Calculated properties

compound	space group	system	theory	remark	result
(101)-oriented alpha-cristobalite SiO₂ with a silanol number of 4.9 OH/nm2 (all single silanols)	-	reaction O-Sn(NMe2)2(OH)* + H2O → O-Sn(NMe2)(OH)2* + HNMe2 (co-reactant's ligand exchange; following O-H* + Sn(NMe2)4 → O-Sn(NMe2)3* + HNMe2 and then O-Sn(NMe2)3* + H2O → O-Sn(NMe2)2(OH)* + HNMe2; the grafted Sn is bonded to one O of the surface), computational cell spanning 1.63 nm^2	r²SCAN+rVV10	-	Sn-O distance at the transition state (a bond that the reaction forms) 2.21 Å; H-O distance at the transition state (a bond that the reaction forms) 1.70 Å; H-N distance at the transition state (a bond that the reaction forms) 1.41 Å; O-H distance at the transition state (a bond that the reaction breaks, shorter of two) 1.00 Å; O-H distance at the transition state (a bond that the reaction breaks, longer of two) 1.13 Å; Sn-N distance at the transition state (a bond that the reaction breaks) 2.13 Å
boron phosphide	F-43m, #216	tensile axis ∥ [110], all other σij = 0	RPBE	the same calculation in r2SCAN missed its lab check; in r2SCAN an instability sets in before the peak	ideal tensile strength (first peak of the true stress) 40.5 GPa
near-interface Ge dangling bond (three O neighbours) with an extra H, GeO₂ on Ge(110)	-	a-GeO₂ side of interface 2, d = 2.0 Å	HSE06	one site in one model; a lower structure may be missing; not checked against measurements	binding energy (positive if bound) relative to interstitial H 5.6 Å into the amorphous GeO2 (Fermi level at the VBM of Ge) 1.17 eV; binding energy (positive if bound) relative to interstitial H 5.6 Å into the amorphous GeO2 (Fermi level at mid-gap of Ge) 1.50 eV
intact O₂ molecule in the interstitial space of amorphous In–Ga–Zn oxide (In/Ga/Zn = 3/1/2)	-	mean over sites next to voids	HSE06 (relaxed in HSE06)	a learned potential made the glass; not checked against measurements, and a related check on crystals missed	transition level below conduction band (0/-1) 0.49 eV